DFT results

Bi₂GeRb₄Sb₂Sn₃ in Cm
functional: DFT (PBEsol)
bulk modulus K: 23 GPa

NaCuSe in Cmcm
functional: r2SCAN meta-GGA
remark: without LO-TO splitting
maximum zone-center phonon frequency (no LO-TO splitting): 311 cm^-1

Mo₃Ta in Immm
functional: r²SCAN+D3(BJ)-ATM
volume per atom: 16.0 Å3/atom

Hf2TaV3N6 in R32
functional: HSE06 hybrid DFT
DOS near EF (about ±0.4 eV): 0.317 states/eV per atom

Ba₂FeH₆ in Fm3̄m
functional: r2SCAN meta-GGA
remark: without LO-TO splitting
maximum zone-center phonon frequency (no LO-TO splitting): 1569 cm^-1

CrRbSe₂ in I4̄m2
functional: r2SCAN meta-GGA
aggregate compressional wave velocity VP: 3.403 km/s
polycrystalline transverse sound velocity: 1.843 km/s
Debye temperature from elastic constants: 200.9 K

chalcopyrite MgP₂Sn
functional: r2SCAN meta-GGA
polycrystalline shear modulus in the Voigt-Reuss-Hill approximation: 29.85 GPa
E_Hill: 77.39 GPa
second-order elastic constant C11: 89.54 GPa
second-order elastic constant C12: 49.12 GPa
second-order elastic constant C13: 51.63 GPa
second-order elastic constant C33: 86.32 GPa

Cu₅Pd in P6̄2m
functional: WC
DOS near EF (about ±0.2 eV): 0.353 states/eV per atom